1. a 4-atom Mn cluster on bare InP(110), lowest heaped or upright form: r2SCAN+rVV10 (remark: an atom lies within the surface; its magnetic state differs between methods) d$_{min}$(Mn-Mn) in the cluster 2.79 angstrom, d$_{min}$ to surface P 2.38 angstrom, Bader net charge on the supported cluster (positive = electron-deficient) 3.28 e, net spin magnetization of the cluster by Hirshfeld partitioning 8.6 μ_B, cluster–support adhesion energy, E$_{adh}$ (gas-phase cluster fixed in the adsorbed geometry as reference, positive for binding) 9.62 eV
2. GeH(GeH$_3$)(OH)-GeH$_3$/H2O etch reaction (germanium cluster model, Ge-Ge bond breaking, H$_3$PO$_4$-assisted, aqueous), 3 added explicit waters, c(etchant) = 1 mol/L, direct no-adduct path instead of the lowest path located: r2SCAN-D4/SMD//B3LYP-D4 (remark: this method missed its lab check; the vibrations don't confirm a saddle; ωB97M-V's barriers for Ge and SiGe are far above those from measured etch rates) Gibbs free energy of activation ΔG‡ at 25 °C for the greatest climb from the reactants or any previously reached minimum 144.1 kJ/mol
3. fluorinated α-Al2O3(0001), with 15.3 bridging F per nm², band of the symmetric Al-F stretch of F bonded to two Al (mixed with the skeletal bend at Al bonded to three F and three O; one mode per cell), supercell cross-section 1.4 nm²: PBEsol (remark: such values missed their lab check in r2SCAN+rVV10; less sure, as it couples to atoms that were held) band position (harmonic approximation) 726 cm^-1
4. gaseous VCl3(NiPr2), name: trichloro(diisopropylamido)vanadium: ωB97M-V//ωB97X-D3(BJ) (remark: not checked against measurements; spin-contaminated) vertical ionization energy 8.54 eV, VDE of the anion 3.41 eV
5. organosilicate glass (SiCOH) with 25% of the bridging O atoms replaced by CH$_2$ (Si$_{32}$C$_{16}$O$_{48}$H$_{32}$ supercell), reaction Si-C + HBr → Si-Br + H-C of one molecule with one Si-C bond, before reaction, with the molecule adjacent to one 1.87 Å bond selected for low transition-state energy, the Si under attack bound to 2 O and 2 C, the leaving C to 2 H and 2 Si at 109°, 110° and 111° from the bond: r2SCAN+rVV10 (remark: the glass is a bond-switching model) Si···C separation of the attacked centre and the leaving atom 1.87 angstrom, separation between the Si under attack and the incoming molecule's Br 3.98 angstrom, distance between the Br of the molecule and the transferred H 1.45 angstrom, distance between the leaving C and the transferred H 3.47 angstrom
6. a-InGaO (In:Ga = 1:5), O atom (bonded to 3 Ga at 1.83 to 2.02 Å), defect-free, melt-quenched sample 8: HSE06 on r2SCAN geometries (remark: such values missed their lab check; a learned potential made the glass) C_Q (e²qQ/h) of ¹⁷O 5.52 MHz
7. the reaction Si3H8* → SiH3SiHSiH3* + H* on Co/Si-terminated CoSi(100) precovered with 3.2 Me-amd per nm², 1.56 nm² cell, Me-amd: N,N'-dimethylacetamidinate: optB88-vdW//rev-vdW-DF2 (remark: not checked against measurements; it may split as it lands; the layer rearranges into a lower form than its reference; the layer has a lower arrangement that the search missed) reaction energy for separately adsorbed reactants and products 0.58 eV
8. wurtzite-type ZnO(0001) capacitor with N-terminated VN(111) electrodes at zero bias, single-domain slab with 8 cation planes, rock-salt-structured VN strained to match it, abrupt contacts, planes indexed in the direction of the polarization: r2SCAN+rVV10 (remark: not checked against measurements; an electrode reconstructed) DOS at the Fermi level in cation layer 1 0.0087 per eV per cation, DOS at the Fermi level in cation layer 2 0.0019 per eV per cation, DOS at the Fermi level in cation layer 3 0.00068 per eV per cation, DOS at the Fermi level in cation layer 4 0.00019 per eV per cation, DOS at the Fermi level in cation layer 5 0.00012 per eV per cation, DOS at the Fermi level in cation layer 6 0.00054 per eV per cation
9. HfO$_2$($\bar{1}$11) (monoclinic, hydroxylated, 2.3 terminal OH nm⁻² + 2.3 bridging OH nm⁻²), Ti atom (bonded to 4 I, and to O of the surface) of intact adsorbed TiI4, adsorption density 0.76 nm⁻²: r2SCAN+rVV10 (remark: a bond of the surface opens) d$_{min}$(Ti–I) 2.67 angstrom, length of the longest titanium–iodine bond 2.83 angstrom, r(Ti_ads–O_surf) 1.74 angstrom, Δz above the uppermost heavy atom of the adsorbate-free surface 1.1 angstrom
10. reaction Al(N(CH3)2)(hfac)* → Al(hfac)* + N(CH3)2* on Al/Cu-terminated η2-CuAl(001) (axes b < c < a), hfac: hexafluoroacetylacetonate: harmonic transition-state theory on RPBE//rev-vdW-DF2 (remark: the saddle has no imaginary mode on a rigid slab) log10 of the rate constant of the forward reaction in s⁻¹ at 200 °C 2.4, log10 of the rate constant of the forward reaction in s⁻¹ at 300 °C 4.3, log10 of the rate constant of the forward reaction in s⁻¹ at 400 °C 5.7, 300 °C reverse rate constant per site at unit coverages, log10(k/s⁻¹) 8.3
11. HfZrO4 (Pc), S on O's site, on the O site with 2 Hf + 1 Zr neighbours at a mean 2.11 Å, net spin 1 μB at charge +3 and 0 μB at charge +2, in a metastable form at charge +2: HISS (remark: one charge is never the lowest (negative U); the carrier changes its orbital on the way; such barriers missed their lab check, and real ones can be far lower) Marcus barrier for electron capture in charge state +3 2.13 eV
12. pentatitanium trisilicide (P6$_3$/mcm), N interstitial, in equilibrium with N$_2$ at 1 bar, compound phases excluded: r2SCAN (remark: not checked against measurements; beyond the dilute limit, so only a formal value) log₁₀ solubility of N (N/host atomic ratio) at 100 °C 47.3, log₁₀ solubility of N (N/host atomic ratio) at 400 °C 23.9, log₁₀ solubility of N (N/host atomic ratio) at 800 °C 13.1
13. layered hexagonal (held flat) AlN with Ca on 16.7% of the cation sites and Zr on 16.7% of the cation sites, clamped to the wurtzite phase's (0001) plane at -2% biaxial strain, one quasi-random Al32Ca8Zr8N48 cell: LDA (remark: not checked against measurements) ΔE vs. wurtzite film 386.2 meV per formula unit
14. Cl-adsorbed Au(111) (θ = 3.4 Cl/nm², initially adsorbate-free surface), reaction 1/2 Cl2(g) → Cl(surface), 0.87 nm^2 surface supercell: r2SCAN+rVV10 (remark: this method missed its lab check) average ΔE of reaction over the coverage range from zero to the present coverage -1.30 eV, mean reaction energy between 1.1 nm⁻² and this coverage -1.28 eV
15. pristine Si(100) in the p(2×2) asymmetric-dimer structure, band of the Si-Cl stretch of Cl bonded to Si (one mode per cell) at the reacting site before the step HfCl3* → HfCl2* + Cl* (earlier: HfCl4 dissociates at its bond to Cl), supercell cross-section 1.2 nm²: r2SCAN+rVV10 (remark: not checked against measurements) I$_{IR}$ per cell (E ⊥ surface) 17 km/mol
16. gaseous NiBr, name: nickel monobromide: binary-encounter-Bethe (BEB) theory on Hartree-Fock orbitals with an ωB97M-V threshold (remark: not checked against measurements) electron collisional ionisation rate coefficient in a Maxwellian plasma with kT_e = 2 eV 4.3e-16 m³/s, electron collisional ionisation rate coefficient in a Maxwellian plasma with kT_e = 3 eV 2.8e-15 m³/s
17. polar Pca2₁ phase of HfO$_2$ with 3.12 cat.% Be and compensating vacancies on 1.56% of O sites, (111) film, equibiaxial strain +2%, one SQS realization (Hf$_{31}$BeO$_{63}$), lowest unconstrained path found for polarization switching in 32 f.u.: HSE06 on r2SCAN+rVV10 geometries calculated band gap E$_g$ (at the transition state) 5.96 eV
18. indium gallium zinc oxide (R3m), Gd substitutional on Zn, ordered structure, charge state +1, phonon-carrier scattering neglected, directionally averaged: HSE06 (partly with r2SCAN force constants) + T-matrix and Boltzmann transport (remark: the same calculation in r2SCAN missed its lab check on dopants that give free carriers; the defect's scattering is probably a little low; the real, disordered material conducts heat much less well) critical defect density n$_c$ for a 10% loss of lattice thermal conductivity (LTC) at 300 K 1.5e+19 cm⁻³, critical defect density n$_c$ for a 50% loss of lattice thermal conductivity (LTC) at 300 K 3.7e+20 cm⁻³
19. otherwise H-terminated Ge(001)-(2×1), reaction Si2Cl6(g) → Si2Cl5* + Cl* (dissociative adsorption) at the two atoms of one dimer (bare Ge and bare Ge), periodic surface cell, 2.56 nm²: RPBE//r2SCAN+rVV10 (remark: not checked against measurements) adsorption energy prior to reaction, negative for binding 0.45 eV, reaction energy ΔE, separated reactants → product -0.56 eV
20. Au/Ru(0001) (single adatom, 3% biaxial tensile strain): transition-state theory on RPBE with r2SCAN+rVV10's prefactor (remark: not checked against measurements; only a scale, as the barrier is under 3 kT) hopping rate per path in the easiest direction at 250 °C 1.3e+11 s⁻¹, hopping rate per path in the easiest direction at 400 °C 2.1e+11 s⁻¹
21. initially bare W(110), after adsorbing 7.1 I per nm², reaction HI(g) → I(surface) + 1/2 H2(g), 0.85 nm² cell: RPBE//r2SCAN+rVV10 (remark: r2SCAN+rVV10 missed its lab check) average ΔE of reaction over the coverage range from zero to the present coverage -1.41 eV
22. aqueous-phase hydrolysis of the Ge-O linkage by H$_3$O⁺ in the Ge(OH)$_3$-OGe(OH)$_3$ cluster representing GeO$_2$, no additional explicit waters, 1 M etchant, associative pathway: LC-ωPBE-D3(BJ)/SMD//B3LYP-D4 (remark: this method missed its lab check; the change with temperature is unreliable; with so few waters the barrier may be far off) log10(k$_{Eyring}$/s⁻¹) per bond at 80 °C with 1 mol/L etchant 3.2, log10(k$_{Eyring}$/s⁻¹) per bond at 160 °C with 1 mol/L etchant 5.0
23. reaction Ti(CH3)2Cp2* → Ti(CH3)2(Cp)* + (Cp)* on Si-terminated C54-TiSi2(111) precovered with 5.5 I per nm², cell cross-section 1.82 nm^2: rev-vdW-DF2 (remark: this method missed its lab check on clean surfaces' barriers; DFT didn't follow the whole path) transition-state energy referenced to the vapour-phase reactant 0.90 eV
24. free monolayer of h-BN, one impact of a neutral 15 eV Ar atom, incident along the normal, on a line that passes 0.71 Å from B at the top and 0.73 Å from N at the top, slab at 0 K, depths below the host's highest atom, negative above it: r2SCAN molecular dynamics (remark: one trajectory, not a mean) kinetic energy of the impinging particle at a simulation time of 95.3 fs 1.13 eV, kinetic energy of the impinging particle at a simulation time of 122.4 fs 1.23 eV
25. 2H-tungsten diselenide, complex of a N substitutional on Se and a N substitutional on Se, 2H polytype, at the measured lattice, charge 0, Cs symmetry, local vibrational mode: the 6th highest of 8: r2SCAN fractional contribution to the mode's kinetic energy from the defect's other nitrogen atom 0.81, kinetic energy distribution (KED) fraction for one of the two N atoms in the defect 0.15, tilt of the oscillation direction away from the c-axis for the other N atom of the defect complex 81 °
26. N at the O site near the SiO$_2$-on-Al$_{0.25}$Ga$_{0.75}$N polar-face interfaces, 2.5 Å into the amorphous SiO2 from interface 2, the N face, (000-1), of Al0.25Ga0.75N against SiO2, at a site bonded to 2 Si, Fermi level at the VBM of Al0.25Ga0.75N, against N2 molecules and O2 molecules: HSE06 (remark: one site in one model; includes a wider rearrangement of the stack; not converged with the cell's size; not checked against measurements) E$_f$ (q = +2) 2.74 eV
27. gas-phase ion-pair formation e⁻ + PMe2(OtBu) → PMe(OtBu)⁺ + CH3⁻ + e⁻: CCSD(T)//ωB97X-D3(BJ) (remark: not checked against measurements) thermochemical onset at 0 K 9.76 eV
28. cubic diamond (carbon), Al–vacancy pair, charge -2, spin 1/2, about C2h symmetry, nucleus: C with 4 C at 1.53 to 1.55 Å, 2.44 Å from the atom with the most spin, mean of 4 alike: HSE06 carbon-13 contact hyperfine coupling 9.06 MHz, dipolar ¹³C hyperfine coupling constant T (A∥ = a$_{iso}$ + 2T) 1.88 MHz, Voronoi spin population of the atom 0.013 electrons, PAW-sphere s spin population of the atom 0.002 electrons, atomic p spin population ρ$_p$ (PAW sphere) 0.009 electrons
29. SiH$_2$CH$_3$ on the CH$_3$O-modified TaSi$_2$(10$\bar{1}$2) slab (silicon termination, initial CH$_3$O surface density 7.9 per nm²), cell cross-section 1.53 nm^2: rev-vdW-DF2 (remark: the surface itself rearranges; the layer rearranges into a higher form than its reference, and a lower one may exist; an adsorbed state may be short-lived; the layer has a lower arrangement that the search missed; the search may have missed a lower arrangement of the layer; may include a further rebuilding of the surface) sum of net atomic Bader charges over the adsorbate -0.25 e, change in work function due to adsorption 0.05 eV, highest unscaled harmonic adsorbate frequency ω$_{max}$ 3076 cm^-1
30. reactant complex of the gas-phase abstraction Ir(EtCp)(CO)2 + OH → Ir(cyclo[C(CH2CH2)CHCHCHCH])(CO)2 + H2O, doublet state: ωB97M-V//ωB97X-D3(BJ) (remark: not checked against measurements) ΔH_298 with respect to the isolated reactants -64.7 kJ/mol
31. a-InGaO (In:Ga = 3:1), In atom (bonded to 6 O; to 5 O without the defect; 3.62 Å from the defect) at an O vacancy with one H 3.2 Å away (charge -1; as H on metal; the missing O was bonded to 4 In; the metals nearest to the vacant site are In at 1.8 Å, In at 1.8 Å, In at 2.4 Å, In at 3.8 Å and In at 3.8 Å): LAK on r2SCAN geometries (remark: such values missed their lab check, which had only other elements; a learned potential made the glass; metals trap two of the electrons, and in HSE06 such forms are almost never as stable as charge +1) ¹¹⁵In quadrupolar coupling constant C_Q 118 MHz
32. the gas-phase protolysis Rh(CH2CHCH2)3 + HBr → Rh(CH2CHCH2)2Br + CH3CHCH2: ωB97X-D3(BJ) ΔS‡ (298 K, 1 bar, singlet path, vs. separated reactants) -151.9 J/(mol K), zero-point energy correction to the activation enthalpy from separated reactants (singlet pathway) 2.6 kJ/mol